DFT results

hybrid DFT (HSE06) predicts that a Sn–vacancy defect pair (Sn_Zn–V_Zn) in wurtzite zinc oxide (P6_3mc) (charge +2, spin 1, about Cs symmetry, nucleus: Zn with 4 O at 1.97 to 1.98 Å, 3.55 Å from the atom with the most spin, mean of 2 alike) (remark: the isotropic part lacks core polarization) has an isotropic ⁶⁷Zn hyperfine coupling a of -0.96 MHz and an axial ⁶⁷Zn hyperfine coupling b (A∥ = a + 2b) of 0.06 MHz.

DFT (LDA) gives perovskite SrTiO3 with 1 Zr for Ti in 4 formula units ((001) film clamped to the lattice of SrVO3, space group P4, pseudocubic axes a ≤ b) (remark: not checked against measurements; for one orientation of the dopants) a lattice constant a of 3.776 Å, a lattice constant b of 3.776 Å, a lattice constant c of 4.053 Å, a volume per formula unit of 57.80 Å³ and a mean bond angle at the anions that join octahedra of 164.6 degrees.

r²SCAN+rVV10//rev-vdW-DF2 gives the surface step CH2C(C)CHO* + O* → CH2C(C)CO* + OH* on the (10-15) face of ruthenium (remark: the same calculation in rev-vdW-DF2 missed its lab check) an activation barrier from the separately adsorbed reactants of 1.76 eV.

rev-vdW-DF2//r²SCAN+rVV10 predicts that an inhibitor layer of butyltrihydroxysilane (bound by Si(nBu)(OH)3 → SiC4H11O3* + ½ H2) on clean copper (111) surface (cell footprint 1.48 nm²) (remark: r2SCAN+rVV10 missed its lab check on layers' densities and losses) has a saturation coverage (until sites run out or further molecules gain over 0.5 eV less than the first) of 5.4 molecules per nm².

hybrid DFT (HSE06) gives polar orthorhombic HfO2 (space group 29) with a cation-site Te fraction of 12.5% (fully relaxed Hf28Te4O64 supercell, one special quasi-random structure) a mean static permittivity (at fixed strain) of 29.1, a static permittivity along the long axis a (at fixed strain) of 36.3, a static permittivity along b (at fixed strain) of 26.4 and a static permittivity along the polar axis c (at fixed strain) of 24.5.

ωB97M-V/SMD//B3LYP-D4 predicts that the aqueous cleavage of the B-O bond of B(OH)2-OSi(OH)3 (a cluster model of borosilicate glass) by HF2⁻ with NH4⁺ (explicit solvation by 3 extra waters, 1 molar etchant in preassociated form, associative channel) (remark: this method missed its lab check) has an electronic energy of the product complex relative to the separated reactants of -89.7 kJ/mol.

ωB97M-V//r²SCAN+rVV10 gives tricarbonyl(trimethylenemethane)ruthenium adsorbed on a full inhibitor layer of acetic acid (bound by AcOH + OH* → C2H3O2* + H2O; 3.4 per nm²) on amorphous SiO2 with 4.1×10¹⁴ OH/cm² (cell footprint 1.45 nm²) (remark: not checked against measurements; one patch of a glass that a learned potential made; the slab has a lower form) a molecular adsorption energy (negative if bound) of -0.66 eV.

DFT (r2SCAN) gives tetragonal magnesium fluoride (001) (P4_2/mnm) (rutile-type structure, 18.2 Å slab, relaxed in the 1×1 cell, cut between atomic planes 1.52 Å apart, with Mg and F outermost on both sides, for the Mg atom 0.24 Å below the outermost atom) an outward displacement from the bulk site of -0.21 Å, a lateral displacement from the bulk site of 0.00 Å, a Bader charge of 1.72 e and a shortest Mg-F distance of 1.869 Å.

DFT (r2SCAN) gives an interstitial O2 molecule in amorphous In-Ga-Zn oxide (In:Ga:Zn = 3:1:2) (at a site beside a void where it rests at charge 0 as a triplet O2 molecule, with O bonded to no metal, and O bonded to no metal) (remark: a learned potential made the glass; not checked against measurements, and a related check on crystals missed; one site in one model; in a larger cell the conduction band may take its electrons; includes a lasting rearrangement of the glass) a transition level below conduction band (0/-2) of 0.51 eV.

PBE0-D3(BJ) predicts that gaseous TaCl5(AsH3) has a shortest Ta-Cl distance (centre to ligand) of 2.262 Å, a longest Ta-Cl distance (centre to ligand) of 2.330 Å, a Ta-As distance (centre to ligand) of 2.816 Å, an intrinsic atomic orbital charge on the central Ta of 1.23 e and a Bader charge on the central Ta of 2.59 e.

HSE06 on r²SCAN geometries predicts that an H atom (neighbours Zn at 1.69 Å (which has 3 O), Zn at 1.74 Å (4 O), In at 2.42 Å (4 O); nearest O at 2.71 and 2.74 Å) at an O vacancy holding one H (charge 0; as H on metal; the missing O was bonded to 1 In and 3 Zn; nearest metals Zn at 1.7 Å, In at 1.9 Å, Zn at 2.1 Å, Zn at 2.6 Å and Zn at 3.5 Å) in amorphous In-Ga-Zn oxide (In:Ga:Zn = 1:1:2) (remark: a learned potential made the glass; it may ionize in a larger cell; this form is never the stable one in HSE06) has a net s spin on the atom (in its PAW sphere) of 0.029 electrons.

B2GP-PLYP-D3(BJ)//ωB97X-D3(BJ) predicts that NC4H8⁻ formation from SiH3(NC4H8) by gas-phase DEA with loss of neutral SiH3 (ligand: pyrrolidino) (remark: not checked against measurements) has a thermochemical threshold energy at 0 K of 3.24 eV.